Within MACE-MPA-0 (machine-learned potential), TiIr2NbO8 (Cmmm) is found to have a shear modulus (Hill average) of 73.30 GPa, a Young's modulus (Hill average) of 198.1 GPa, a Poisson's ratio (Hill average) of 0.352, a longitudinal speed of sound in a polycrystal of 6.364 km/s, a transverse speed of sound in a polycrystal of 3.045 km/s and an elastic Debye temperature of 452.5 K.

Within SevenNet-l3i5 (machine-learned potential), Mn2La2O7 (Fd-3m) (on the lattice of Y2Mn2O7) is found to have a shear modulus (Hill average) of 73.89 GPa, a Young's modulus (Hill average) of 203.3 GPa, an elastic constant C11 of 350.2 GPa, an elastic constant C12 of 232.7 GPa, an elastic constant C44 of 86.15 GPa and a Poisson's ratio (Hill average) of 0.375.

Within PET-OMat-S (machine-learned potential), NaCl-type zinc selenide is found to have a shear modulus (Hill average) of 32.72 GPa, a Young's modulus (Hill average) of 86.10 GPa, an elastic constant C11 of 125.2 GPa, an elastic constant C12 of 54.34 GPa, an elastic constant C44 of 31.03 GPa and a Poisson's ratio (Hill average) of 0.316. In the lab, ZnSe (F-43m) shows a shear modulus of 28.5 GPa (polycrystal). In the lab, ZnSe (cubic, F-43m) shows a Young's modulus of 67.2 GPa. In the lab, ZnSe (sphalerite, F-43m) shows a Poisson's ratio of 0.28 (CVD material).

Sn4CuAu3 (P2/m) was studied in PET-OMat-S (machine-learned potential), where its shear modulus (Hill average) equals 23.58 GPa, its Young's modulus (Hill average) equals 63.73 GPa, its Poisson's ratio (Hill average) equals 0.351, its longitudinal speed of sound in a polycrystal equals 3.162 km/s, its transverse speed of sound in a polycrystal equals 1.514 km/s and its elastic Debye temperature equals 178.8 K.

cubic perovskite LAO was studied in r²SCAN, where its shear modulus (Hill average) equals 140.4 GPa, its Young's modulus (Hill average) equals 345.5 GPa, its elastic constant C11 equals 352.6 GPa, its elastic constant C12 equals 143.8 GPa and its elastic constant C44 equals 171.2 GPa.

Within GFN1-xTB (tight binding), B2NP (P-6m2) (remark: doubtful: it relaxed to a cell whose proportions differ from the given one's by over 8%) is found to have a shear modulus (Hill average) of 18.13 GPa, a Young's modulus (Hill average) of 51.49 GPa, an elastic constant C11 of 402.7 GPa, an elastic constant C12 of 392.1 GPa, an elastic constant C13 of 12.01 GPa and an elastic constant C33 of 30.65 GPa.

Within PET-OMat-S (machine-learned potential), WTi3Si4 (Pm) is found to have a shear modulus (Hill average) of 96.69 GPa and a Young's modulus (Hill average) of 242.3 GPa.

Within MACE-MPA-0 (machine-learned potential), WPO5 (P4/nmm) is found to have a shear modulus (Hill average) of 52.41 GPa, a Young's modulus (Hill average) of 135.4 GPa, a Poisson's ratio (Hill average) of 0.291, a longitudinal speed of sound in a polycrystal of 5.556 km/s, a transverse speed of sound in a polycrystal of 3.014 km/s and an elastic Debye temperature of 435.8 K.

Within PET-OMAD-S (machine-learned potential), In5N2P2As (I-4m2) is found to have a shear modulus (Hill average) of 33.00 GPa, a Young's modulus (Hill average) of 87.27 GPa, an elastic constant C11 of 141.6 GPa, an elastic constant C12 of 40.45 GPa, an elastic constant C13 of 66.58 GPa and an elastic constant C33 of 106.6 GPa.

BiSbO4 (bismuth antimonate) (Cmmm) was studied in MACE-MPA-0 (machine-learned potential), where its shear modulus (Hill average) equals 56.98 GPa, its Young's modulus (Hill average) equals 151.2 GPa, its Poisson's ratio (Hill average) equals 0.326, its longitudinal speed of sound in a polycrystal equals 5.461 km/s, its transverse speed of sound in a polycrystal equals 2.773 km/s and its elastic Debye temperature equals 377.4 K.

SiGe (P3m1) was studied in GFN1-xTB (tight binding), where its shear modulus (Hill average) equals 37.67 GPa, its Young's modulus (Hill average) equals 96.96 GPa, its elastic constant C11 equals 130.3 GPa, its elastic constant C12 equals 53.16 GPa, its elastic constant C13 equals 42.49 GPa and its elastic constant C33 equals 145.9 GPa.

HgCd2S2Se (Imm2) was studied in Stillinger-Weber (force field), where its shear modulus (Hill average) equals 32.13 GPa, its Young's modulus (Hill average) equals 81.62 GPa, its Poisson's ratio (Hill average) equals 0.270, its longitudinal speed of sound in a polycrystal equals 4.096 km/s, its transverse speed of sound in a polycrystal equals 2.298 km/s and its elastic Debye temperature equals 257.5 K.

wurtzite gallium arsenide was studied in GFN1-xTB (tight binding), where its shear modulus (Hill average) equals 30.06 GPa, its Young's modulus (Hill average) equals 76.48 GPa and its energy relative to the zinc blende structure equals 4.75 meV/atom. Experimentally, GaAs (zincblende, F-43m) has a shear modulus of 48.8 GPa (isotropic polycrystal average) and a Young's modulus of 120 GPa.

α-cesium lead triiodide (Pm-3m) was studied in GGA-PBEsol, where its shear modulus (Hill average) equals 7.42 GPa, its Young's modulus (Hill average) equals 19.50 GPa, its elastic constant C11 equals 43.46 GPa, its elastic constant C12 equals 4.35 GPa and its elastic constant C44 equals 3.35 GPa.

Ga3P2As (P3m1) was studied in GFN1-xTB (tight binding), where its shear modulus (Hill average) equals 35.78 GPa, its Young's modulus (Hill average) equals 90.67 GPa, its elastic constant C11 equals 118.3 GPa, its elastic constant C12 equals 42.08 GPa, its elastic constant C13 equals 34.52 GPa and its elastic constant C33 equals 125.0 GPa.

HgCd2S3 (Imm2) was studied in SevenNet-0 (machine-learned potential), where its shear modulus (Hill average) equals 9.88 GPa, its Young's modulus (Hill average) equals 27.77 GPa, its Poisson's ratio (Hill average) equals 0.406, its longitudinal speed of sound in a polycrystal equals 3.388 km/s, its transverse speed of sound in a polycrystal equals 1.348 km/s and its elastic Debye temperature equals 152.4 K.